We ran WC+SOC on PtCu (No. 221) and found that its density of electronic states g(E) within roughly 0.2 eV on either side of the Fermi level is 1.161 states/eV per atom and its mean Fermi speed is 2.802 10⁵ m/s.
When C18H12N2Te2 (No. 5) is calculated with LDA (remark: doubtful: it includes the strain energy of another functional's geometry), the heat of formation is 0.12 eV/atom.